DFT results

Formula & System & Theory & Remark & 0 K thermochemical threshold energy [eV] \\
\hline
gas-phase dissociative electron attachment e⁻ + BMe2(NHMe) → BMe(NHMe) + CH3⁻ & - & CCSD(T)//ωB97X-D3(BJ) & not checked against measurements & 4.31 \\
gas-phase dissociative electron attachment e⁻ + TiF4(NCMe) → TiF3(NCMe)⁻ + F & NCMe: acetonitrile & PBE0-D3(BJ)//ωB97X-D3(BJ) & not checked against measurements; a ground state's spin is unsure & 4.25 \\
electron-induced dipolar dissociation of gaseous MoO$_{2}$ into O⁻ and MoO⁺ & - & B2GP-PLYP-D3(BJ)//ωB97X-D3(BJ) & not checked against measurements; a ground state's spin is unsure & 12.66 \\
the gas-phase dissociative ionization e⁻ + MoCp(CO) → MoCp⁺ + CO + 2 e⁻ & - & r2SCAN-D4//ωB97X-D3(BJ) & not checked against measurements; a ground state's spin is unsure & 8.32 \\
gas-phase dissociative electron attachment e⁻ + GeH3(SMe) → GeH3⁻ + SMe & - & r2SCAN-D4//ωB97X-D3(BJ) & not checked against measurements & 1.43 \\
gas-phase dissociative ionization e⁻ + Zn(CH2SiMe3)Cl → Zn(CH2SiMe3) + Cl⁺ + 2 e⁻ & - & ωB97M-V//ωB97X-D3(BJ) & not checked against measurements & 17.68 \\
gas-phase dissociative ionization e⁻ + GaMe3(PMe3) → GaMe2(PMe3) + CH3⁺ + 2 e⁻ & - & B2GP-PLYP-D3(BJ)//ωB97X-D3(BJ) & not checked against measurements & 12.99 \\
the gas-phase dissociative electron attachment e⁻ + Bi(NH2)2 → Bi(NH2)⁻ + NH2 & - & PBE0-D3(BJ)//ωB97X-D3(BJ) & not checked against measurements & 0.97 \\
dissociative ionization of gaseous CH$_{2}$(SiH$_{3}$)$_{2}$ into SiH$_{3}$CH$_{2}$SiH$_{2}$ + H⁺ + 2 e⁻ by electron impact & parent molecule: 1,3-disilapropane & ωB97M-V//ωB97X-D3(BJ) & not checked against measurements & 17.38 \\
the gas-phase dissociative ionization e⁻ + MoO(NH2) → MoO⁺ + NH2 + 2 e⁻ & - & ωB97M-V//ωB97X-D3(BJ) & not checked against measurements; a ground state's spin is unsure & 11.55 \\
gas-phase dissociative ionization e⁻ + Me2S2 → SMe⁺ + SMe + 2 e⁻ & parent molecule: dimethyl disulfide & B2GP-PLYP-D3(BJ)//ωB97X-D3(BJ) & not checked against measurements & 11.77 \\
reaction ZnCl$_{2}$(CO)(g) + e⁻ → ZnCl(CO)(g) + Cl⁻(g) & - & r2SCAN-D4//ωB97X-D3(BJ) & not checked against measurements; a ligand is only loosely held, with no true bond & 0.89 \\
gas-phase dissociative ionization e⁻ + SiCpF2 → SiF2 + Cp⁺ + 2 e⁻ & - & r2SCAN-D4//ωB97X-D3(BJ) & not checked against measurements & 9.40 \\
electron-induced dipolar dissociation of gaseous MgF(NH$_{2}$) into F⁻ and Mg(NH$_{2}$)⁺ & - & CCSD(T)//ωB97X-D3(BJ) & not checked against measurements & 9.88 \\
gas-phase dissociative ionization e⁻ + TaO(OMe) → TaO + OCH3⁺ (rearranged) + 2 e⁻ & - & B2GP-PLYP-D3(BJ)//ωB97X-D3(BJ) & not checked against measurements & 11.79 \\
the gas-phase dissociative ionization e⁻ + V(NMe2) → V⁺ + NMe2 + 2 e⁻ & - & r2SCAN-D4//ωB97X-D3(BJ) & not checked against measurements & 9.87 \\
dissociative ionization of gaseous POCl into PO + Cl⁺ + 2 e⁻ by electron impact & - & B2GP-PLYP-D3(BJ)//ωB97X-D3(BJ) & not checked against measurements & 16.55 \\
reaction MoOI$_{2}$(g) + e⁻ → MoI$_{2}$(g) + O⁻(g) & - & ωB97M-V//ωB97X-D3(BJ) & not checked against measurements; unsure, as CCSD(T) disagrees & 4.97 \\
reaction SiClI$_{2}$(g) + e⁻ → SiClI(g) + I⁻(g) & - & PBE0-D3(BJ)//ωB97X-D3(BJ) & not checked against measurements & -1.26 \\
the gas-phase ion-pair formation e⁻ + WO2(OH) → WO2⁺ + OH⁻ + e⁻ & - & PBE0-D3(BJ)//ωB97X-D3(BJ) & not checked against measurements & 12.41 \\
ion-pair dissociation of gaseous BaH into Ba⁺ and H⁻ by electron impact & - & B2GP-PLYP-D3(BJ)//ωB97X-D3(BJ) & not checked against measurements & 6.53 \\
gas-phase dissociative ionization e⁻ + Ni(CO)2(SMe2) → Ni(CO)2 + Me2S⁺ + 2 e⁻ & - & r2SCAN-D4//ωB97X-D3(BJ) & not checked against measurements & 9.74 \\
dissociative electron ionisation of an isolated SnOBr$_{2}$ molecule into SnBr$_{2}$⁺, atomic oxygen and 2 outgoing electrons & - & ωB97M-V//ωB97X-D3(BJ) & not checked against measurements & 11.77 \\
gas-phase dissociative electron attachment e⁻ + RuMeCl2 → RuMeCl + Cl⁻ & - & r2SCAN-D4//ωB97X-D3(BJ) & not checked against measurements; a ground state's spin is unsure & 0.32 \\
the gas-phase dissociative electron attachment e⁻ + MoO2Cl(OiPr) → MoO2(OiPr)⁻ + Cl & - & r2SCAN-D4//ωB97X-D3(BJ) & not checked against measurements & 2.91 \\
gas-phase dissociative electron attachment e⁻ + TiCpH → TiCp + H⁻ & - & B2GP-PLYP-D3(BJ)//ωB97X-D3(BJ) & not checked against measurements; a ground state's spin is unsure & 2.60 \\
gas-phase ion-pair formation e⁻ + InH2(SiMe3) → InH(SiMe3)⁺ + H⁻ + e⁻ & - & B2GP-PLYP-D3(BJ)//ωB97X-D3(BJ) & not checked against measurements & 7.97 \\
gas-phase dissociative ionization e⁻ + Pt(MeCp)Me2 → Pt(MeCp)Me + CH3⁺ + 2 e⁻ & - & PBE0-D3(BJ)//ωB97X-D3(BJ) & not checked against measurements; a ground state's spin is unsure & 12.53 \\
gas-phase ion-pair formation e⁻ + aniline → Ph⁺ + NH2⁻ + e⁻ & - & CCSD(T)//ωB97X-D3(BJ) & not checked against measurements & 11.91 \\
reaction B(SiCl$_{3}$)Cl$_{2}$(g) + e⁻ → B(SiCl$_{3}$)Cl(g) + Cl⁻(g) & - & r2SCAN-D4//ωB97X-D3(BJ) & not checked against measurements & 1.39 \\
gas-phase dissociative electron attachment e⁻ + Ta(NtBu)(NEt2) → Ta(NEt2) + NtBu⁻ & - & B2GP-PLYP-D3(BJ)//ωB97X-D3(BJ) & not checked against measurements; spin-contaminated & 6.09 \\
H atom elimination from SiH$_{2}$(NH$_{2}$)$_{2}$ upon gas-phase electron capture to leave the SiH(NH$_{2}$)$_{2}$⁻ anion & - & ωB97M-V//ωB97X-D3(BJ) & not checked against measurements & 3.12 \\